| Compound | Space group | Case | Functional | Remark | Result |
|---|---|---|---|---|---|
| silicon-rich a-SiN:H ([H] = 13 at.%, cell composition Si52N56H16) | - | one He atom, at one cell's bottleneck, in a ring of 9 Si and 5 N atoms, centred 1.33 Å from the nearest atom of the undisturbed glass, closest contact He to H 1.87 Å, at the transition state | r2SCAN+rVV10 | the glass is a bond-switching model | Bader charge of He -0.05 e; largest displacement of an atom of the glass 0.55 Å; strain energy of the glass 0.26 eV |
| Ru(0001) surface with a (2×2) overlayer of O in hcp hollows at 0.25 ML coverage | - | band of the symmetric Ru-N stretch of N bonded to two C and two Ru (mixed with the motion of the slab's own bonds; skeletal bend at N bonded to two C and two Ru; one mode per cell) at the reacting site after the step Ti(NMe2)4 → Ti(NMe2)3* + NMe2*, 1.0 nm² cell | rev-vdW-DF2 | not checked against measurements; the product may have lower forms | infrared intensity (per cell, field normal to the surface) 0.4 km/mol |
| cubic Y2O3 | - | Y-site Fe, on the 8a site with 6 O neighbours at a mean 2.28 Å | DD-RSH-CAM | less sure for a partly filled d or f shell; a charge may not be stable; the host's gap may be too wide; this method missed its lab check | transition level above valence band (+2/+1) 1.58 eV; transition level below conduction band (+2/+1) 5.50 eV; transition level above valence band (+1/0) 1.74 eV; transition level below conduction band (+1/0) 5.34 eV |
| amorphous gallium zinc oxide with an atomic Ga:Zn ratio of 1:5 | - | O atom (bonded to 4 Zn; 3.39 Å from the defect) at an O vacancy holding one H (charge +1; as H on metal; the missing O was bonded to 1 Ga and 2 Zn; nearest metals Ga at 1.7 Å, Zn at 1.9 Å, Zn at 2.1 Å, Ga at 3.2 Å and Zn at 3.2 Å) | LAK on r2SCAN geometries | such values missed their lab check; a learned potential made the glass; the sign means little, as η is near 1 | quadrupole coupling C_Q of ¹⁷O 2.49 MHz |
| reduced-density amorphous InGaZnO4 (ρ = 5.53 g cm⁻³) | - | O atom (bonded to 2 Ga and 1 Zn; 3.31 Å from the defect) at two interstitial H from a split H2 (charge 0; as one H on metal and a hydroxyl; the metals nearest to either H are Zn at 1.7 Å, Zn at 1.7 Å, Zn at 2.3 Å, Ga at 2.4 Å and Ga at 2.6 Å) | HSE06 on r2SCAN geometries | such values missed their lab check; a learned potential made the glass | quadrupole coupling C_Q of ¹⁷O 5.74 MHz |
| reaction Ni(CH2CHCH2)(Cp)* → Ni(cyclo[CCHCHCHCH])(CH2CHCH2)* + H* on Si-terminated NiSi2(111) precovered with 5.2 H per nm² | - | 1.15 nm² cell | harmonic transition-state theory on optB88-vdW//rev-vdW-DF2 | the same calculation in rev-vdW-DF2 missed its lab check on clean surfaces' barriers; DFT didn't follow the whole path; may be too fast, as any rise to the separated fragments isn't counted | log10 of the forward rate constant in s⁻¹ (200 °C) 5.1; log10 of the forward rate constant in s⁻¹ (300 °C) 6.6; log10 of the forward rate constant in s⁻¹ (400 °C) 7.6; log10 of the reaction probability per collision from the gas (300 °C, if the layer doesn't block it) 0.0 |
| the reaction CoH(PF3)4(g) + 2 SiH2I2(g) → CoSi2(s) + 4 PF3(g) + 1/2 H2(g) + 4 HI(g) | - | - | r2SCAN+rVV10//rev-vdW-DF2 | this method missed its lab check, putting depositions too far uphill | electronic reaction energy 4.03 eV; reaction free energy with each gas at 1 bar (200 °C) -0.10 eV; reaction free energy with each gas at 1 bar (300 °C) -0.87 eV; reaction free energy with each gas at 1 bar (400 °C) -1.63 eV |
| transition state of the gas-phase reaction Ru(C2H5)Cp(CO)2 + Si(OH)3(Si(OH)3) → Ru(Si(OH)3)(C2H5)(CO)2 + Si(OH)3(cyclo[CHCHCHCHCH]) | - | singlet path, step 1 of 2; second reactant: a molecular model of an oxygen vacancy, which is an Si-Si bond; surface modeled: silica | ωB97X-D3(BJ) | - | Ru-C distance (bond that the reaction breaks) 2.27 Å; Ru-C Mayer bond order (bond that the reaction breaks) 1.28; Si-Si distance (bond that the reaction breaks) 2.50 Å; Si-Si Mayer bond order (bond that the reaction breaks) 0.64; Ru-Si distance (bond that the reaction forms) 2.81 Å; Ru-Si Mayer bond order (bond that the reaction forms) 0.29 |
| amorphous HfO2 with 6.7 OH per nm² | - | C atom (bonded to 3 H and N) of intact adsorbed MeNH2, coverage 0.84 per nm² | r2SCAN+rVV10 | one small patch, and a learned potential made the glass | bond length C-H 1.09 Å; bond length C-N 1.47 Å; height above the adsorbate-free surface's top heavy atom -1.1 Å |
| reaction Mo((CH3)3CN)2Cl2* → Mo((CH3)3CN)Cl2* + (CH3)3CN* on Mo(110) precovered with 11.4 Si per nm² | - | 1.75 nm² cell | harmonic transition-state theory on RPBE//rev-vdW-DF2 | the surface itself rearranges; an adsorbed state may be short-lived; the barrier may be too high, as the path starts above the reactants' lowest state; may be too fast, as any rise to the separated fragments isn't counted; the reactant is unbound in this method, so this means little | log10 of the forward rate constant in s⁻¹ (200 °C) 2.7; log10 of the forward rate constant in s⁻¹ (300 °C) 4.5; log10 of the forward rate constant in s⁻¹ (400 °C) 5.7 |
| ferroelectric LiNbO3 | #161 | Nb-site Ni | DD-RSH-CAM | a further charge may be stable; a charge may not be stable; this method missed its lab check | lowest stable charge -5 e |
| Br-doped 2H-WSe2 (P63/mmc) with 2.08% of Se sites substituted (6.7×10²⁰ cm⁻³) | - | bulk layered crystal, periodic array of neutral dopants, at the undoped r2SCAN+rVV10 lattice | r2SCAN on r2SCAN+rVV10 geometries | the same calculation in HSE06 missed its lab check | change from spin-orbit coupling in the optical effective mass (undoped host with as many electrons in rigid bands) 4 % |
| baddeleyite (ZrO2) | - | Zr-site Ge complexed with Zr-site Sc, charge 0, spin 1/2, about C1 symmetry, nucleus: Zr with 7 O at 2.04 to 2.32 Å, 3.68 Å from the atom with the most spin | PBEsol on HSE06 geometries | a lower, rearranged state exists; the isotropic part is numerically unsure by about 3 MHz; the isotropic part lacks core polarization | isotropic ⁹¹Zr hyperfine coupling a 3.60 MHz |
| Nb | Im-3m | Cd on Nb's site | r2SCAN | - | Bader charge of Cd -0.80 e; magnetic moment of Cd 0 μB; shortest Cd-Nb distance 2.95 Å |
| one HCl molecule on free-standing monolayer h-BN with a 13-atom hole (the three rings about one B) whose 9 rim atoms each carry one H | - | at the transition state for passing through | r2SCAN+rVV10 | - | distance of its centre of mass from the sheet's mid-plane 0.49 Å; lateral distance of its centre of mass from the defect's centre 0.10 Å; acute angle between the line from the molecule's Cl to its H and the sheet's normal 76 degrees; Bader charge of the molecule -0.01 e; shortest distance from the molecule's H to the sheet's H 1.84 Å; shortest distance from the molecule's Cl to the sheet's H 2.92 Å |
| bare AlN(10-10) surface with no adsorbates | - | band of the Al-N stretch of N bonded to Al and two C (mixed with the symmetric N-C stretch of CH3 bonded to N; one mode per cell) at the reacting site after the step SiMe3(NMe2) → SiMe3* + NMe2*, 0.9 nm² cell | rev-vdW-DF2 | the product may have lower forms | mean length of the stretching bonds 1.840 Å |